Computed values

* Ba$_2$MgMnO$_6$ [#225]: DFT (PBEsol) formation energy from the elements -2.3 eV atom⁻¹
* Au$_2$Ge [#225]: BLYP volume per atom 22 Å³ per atom
* CoMoNi$_2$Si$_5$ [#44], +2% (100) biaxial strain, out-of-plane dimension fixed: DFT (PBEsol) calculated bandgap energy 0.0 eV
* IOSc [#12]: DFT-LDA harmonic mean of the directional hole effective masses 0.677 mₑ
* La$_3$Ni$_2$S$_6$ [#139], ε$_{biax}$ = +1.2% in the (001) plane: r²SCAN+rVV10+SOC volume per atom 22 Å³ per atom
* CdMg$_4$S$_8$Zn$_3$ [#5]: HSE06 hybrid DFT calculated lowest direct band-gap energy E$_{dir}$ 3.691 eV
* Na2AlBO4 [I-4]: HSE06 hybrid DFT calculated bandgap energy 6.5 eV
* Al$_3$Cr$_4$ [#139], ε$_{biax}$ = -1.6% in the (001) plane: r2SCAN meta-GGA (remark: doubtful) magnetic moment 0.2 μ_B/atom